First-principles data

DFT (r2SCAN) run on C3Si2V (P3m1, #156), at 6 GPa finished: volume per atom = 10.4 Å³ per atom
DFT (r2SCAN) run on WZr8 (I4/mmm, #139), under biaxial strain of -1% in the (001) plane finished: DOS within ~0.2 eV of E_F = 1.559 states/eV per atom, ΔE vs. the undeformed cell = 1.102 meV atom⁻¹, direction-averaged in-plane stress σ_ip (positive for tension) = -0.847 GPa
r2SCAN+rVV10 run on BiCrCl6 (C2), on the lattice of BiCrBr6 finished: mean nearest-neighbor separation = 2.424 Å, first-shell ⟨d⟩ at the Cl site = 2.379 Å
BLYP run on Ba2IrPtIn4 (Amm2) (remark: doubtful) finished: DOS within ~0.2 eV of E_F = 0.435 states/eV per atom
vdW-DF2 run on AsSe2 (C2/m, #12) finished: calculated smallest direct gap = 0.569 eV
AK13 run on ZnAc2O4 (I4/mmm), +1% biaxial strain in the (001) plane, other dimensions held finished: calculated energy band gap = 2.39 eV
BEEF-vdW run on BaAu (Pnma) finished: formation energy per atom = -0.80 eV/atom
hybrid DFT (HSE06) run on Cs3F4In (R3m, #160) finished: calculated smallest direct gap = 4.533 eV, reciprocal of the direction-averaged inverse hole effective mass = 3.161 m_0
EAM (force field) run on MoPt5Cu4 (P4/mmm) finished: bulk modulus = 194 GPa
PET-OMat-S (machine-learned potential) run on NpPSe (P4/nmm, #129) finished: second-order elastic constant C44 = 40.96 GPa, Voigt-Reuss-Hill Poisson ratio ν_VRH = 0.262, isotropic aggregate V_P = 3.726 km/s, S-wave velocity of the polycrystalline material = 2.115 km/s, Θ_D (elastic) = 254.3 K
EAM (force field) run on FeNiPd (Imm2, #44) finished: volume per atom = 12.6 Å³ per atom
TPSS run on SnPTe3 (P21/m), on the lattice of SnAsTe3 finished: R at 589 nm = 51.99 %, 589 nm refractive index = 3.313, extinction coefficient k at 589 nm = 3.000, 193 nm refractive index = 0.961, extinction coefficient k at 193 nm = 1.887
DFT (PBEsol) run on MnO3Sr2 (C2/c, #15) (remark: not the ground state) finished: net spin moment = 0.83 μB/atom
DFT-LDA run on BaCu2S4Ti (I222, #23), at 1.5 GPa finished: conduction-band effective mass = 0.71 m_0
rev-vdW-DF2 run on ordered SnS1.2Te0.8 (P3m1, #156) finished: volume per atom = 26.2 Å³ per atom
DFT-LDA run on AuCuIn2Ni2 (P-6m2, #187) finished: formation energy per atom = 0.04 eV/atom